- CuO (Cmce): GGA-PBEsol mean density of states in a window of roughly ±0.2 eV centred on E_F 0.759 states/eV per atom
- Ru2B3 (P63/mmc), +2% biaxial strain in the (11-20) plane: r²SCAN mean density of states in a window of roughly ±0.2 eV centred on E_F 0.207 states/eV per atom, strain energy per atom 15.81 meV/atom, half-trace of the in-plane stress tensor (compression negative) 13.34 GPa